{"formula": "Pb3MgO", "sg": "Pm-3m", "xc": "r2SCAN", "bulk modulus [GPa]": 54}
{"formula": "Cu2O4Sr", "sg": "I4_1/a, no. 88", "xc": "SevenNet-0 (machine-learned potential)", "bulk modulus [GPa]": 107}
{"formula": "In2MoTi3", "sg": "Cmmm, no. 65", "xc": "PBEsol", "bulk modulus [GPa]": 130}
{"formula": "MnRh2Ti", "sg": "P4/mmm, no. 123", "xc": "PBEsol", "remark": "not the ground state", "bulk modulus [GPa]": 197}
{"formula": "ordered CsSrAs0.5Sb0.5", "sg": "P4mm, no. 99", "xc": "r2SCAN", "bulk modulus [GPa]": 17}
{"formula": "ZrPdGa", "sg": "P63/mmc", "xc": "HSE06", "bulk modulus [GPa]": 136}
{"formula": "C4MoTi2V", "sg": "C2/m, no. 12", "xc": "r2SCAN", "bulk modulus [GPa]": 300}
{"formula": "Cr3La2Si", "sg": "P6_3/mmc, no. 194", "xc": "PBEsol", "bulk modulus [GPa]": 60}
{"formula": "BeSTe3Zn3", "sg": "R3m, no. 160", "xc": "PET-OMAD-S (machine-learned potential)", "bulk modulus [GPa]": 56}
{"formula": "Co2Al2Cu3", "sg": "I4mm", "xc": "PET-OMat-S (machine-learned potential)", "bulk modulus [GPa]": 150}
{"formula": "ordered Mg2TeI1.5Br0.5", "sg": "Cm, no. 8", "xc": "r2SCAN+D3(BJ)", "bulk modulus [GPa]": 23}
{"formula": "FeNbNi", "sg": "Pma2, no. 28", "xc": "MACE-MPA-0 (machine-learned potential)", "bulk modulus [GPa]": 173}